First-principles data

formula & symmetry & system & method & remark & specific surface energy [J/m^2] \\
\hline
lanthanum manganese copper phosphide (LaMnCuP2) & I-4m2 & (001) face & r²SCAN & - & 0.99 \\
YRu2RhB2 & Cmmm & (041) surface & r²SCAN & - & 2.17 \\
In2SnTe & R3m & (01-12) surface & r2SCAN+rVV10 & perhaps lowered by a distortion & 0.47 \\
Ta4AlC3 MAX phase & - & (10-12) face & GGA-PBEsol & - & 2.62 \\
silver copper indium telluride (AgCuIn2Te4) & I-4 & (110) face & r2SCAN+rVV10 & perhaps lowered by a distortion & 0.72 \\
Cs-In-Bi compound Cs3In2Bi2 & Immm & (017) face & r2SCAN+rVV10 & perhaps lowered by a distortion & 0.29 \\
nickel iridium silicide (Ni3IrSi4) & Pm & (11-1) face, without spin polarization & r²SCAN & - & 1.81 \\
barium tantalum oxide (BaTa6O16) & Amm2 & (011) face & r²SCAN & may be polar & 1.17 \\
thallium arsenide (TlAs) & P4/nmm & (112) face & r2SCAN+rVV10 & perhaps lowered by a distortion & 0.30 \\
strontium vanadium oxide (SrV2O5) & Pmmn & (111) face & r2SCAN+U & - & 0.85 \\
zirconium niobium germanide (ZrNbGe) & Pnma & (110) face & r²SCAN & - & 2.20 \\
Cu2CdGeTe2S2 & Fmm2 & (001) face & r2SCAN+rVV10 & may be polar & 0.66 \\
Fe12Rh & R-3 & (4-3-11) surface & r²SCAN & - & 2.52 \\
pyrochlore La2Ti2O7 & Fd-3m & (110) surface & r2SCAN+rVV10 & - & 1.62 \\
Mg-Zr compound MgZr8 & Cmcm & (110) face & GGA-PBEsol & - & 1.66 \\
lithium vanadium oxide (Li3V6O16) & Pm & (10-4) face & r²SCAN & - & 0.51 \\
zirconium rhenium silicide (ZrReSi) & P-62m & (11-21) face & r²SCAN & - & 2.63 \\
LaBN2 & P-1 & (1-20) surface & r²SCAN & - & 1.23 \\
Sr-Pd-In compound Sr2Pd2In & C2/c & (100) face & r²SCAN & - & 0.72 \\
yttrium cobalt silicide (YCoSi2) & Cmcm & (131) face, without spin polarization & r²SCAN & - & 1.51 \\
Li2Ti4O9 & P-3c1 & (0001) surface & r²SCAN & - & 1.10 \\
Ba2Ag5Zn5 & Amm2 & (010) surface & r2SCAN+rVV10 & - & 0.91 \\
BiAs & R3m & (11-20) surface & r²SCAN & - & 0.58 \\
Hf-Pd-Cu compound HfPdCu & I4mm & (103) face & r²SCAN & - & 2.16 \\
La3Ni2Ga2 & Pbcm & (001) surface, no spin & r²SCAN & - & 0.96 \\
lanthanum nickel boride (LaNi4B) & P6/mmm & (11-23) face, without spin polarization & r²SCAN & - & 1.75 \\
CaNiGe2O6 & C2/c & (22-1) face & r2SCAN+U & - & 1.07 \\
Na3Y(CO3)3 & Ama2 & (110) face & r2SCAN+rVV10 & - & 0.92 \\
MnAu & P4/mmm & (101) surface & r²SCAN & - & 1.21 \\
Ni2ZnGe2 & P-3m1 & (10-10) surface, no spin & r²SCAN & - & 1.10 \\
Co-Ga-Al compound CoGa4Al & I4/mcm & (211) face, without spin polarization & r²SCAN & - & 1.06 \\
delta-niobium mononitride & - & (210) face & r²SCAN & perhaps lowered by a distortion & 1.71 \\